First-principles data

MgVO3 [Cmcm, no. 63], (110) surface plane, thickness t = 18.6 Å
functional: DFT-PBEsol
specific surface energy: 1.2 J/m2

NbPd7 [I4/mmm, no. 139], (100) surface plane, thickness t = 7.8 Å
functional: PET-MAD-S 1.6 (machine-learned potential)
specific surface energy: 1.9 J/m2

SrAuBi [P-6m2, no. 187], (11-20) surface plane, thickness t = 7.2 Å
functional: PET-OMat-S (machine-learned potential)
specific surface energy: 0.5 J/m2

Be6NiZn [R-3m, no. 166], (11-20) surface plane, thickness t = 9.2 Å
functional: r2SCAN+rVV10
specific surface energy: 2.0 J/m2